Calculated properties

Calculations on rubidium potassium iron oxide (Rb₄K₂Fe₂O₅) [C2/m, no. 12] with r2SCAN+U yield a computed electronic band gap of 2.23 eV.

With r2SCAN+rVV10, we obtain for BaEuH2I2 [P4mm] a computed electronic band gap of 0.97 eV.

With HSE06, we obtain for Pd₈Sb₂S [C2/m, no. 12] a computed electronic band gap of 0.00 eV.

With r²SCAN, we obtain for Co28Ni [I-43m] a computed electronic band gap of 0.00 eV.

Calculations on C₆H₂Br₂Cl₃NO [P2₁/c, no. 14] with r2SCAN+rVV10 yield a computed electronic band gap of 2.57 eV.

Calculations on LaPd2SnP [P4/nmm] with HSE06 yield a computed electronic band gap of 0.00 eV.

Calculations on silver iridium telluride (AgIrTe₂) [R3̄m, no. 166] with HSE06 yield a computed electronic band gap of 0.70 eV.

With HSE06, we obtain for gallium rhodium fluoride (GaRhF₆) [R3̄, no. 148] a computed electronic band gap of 4.09 eV.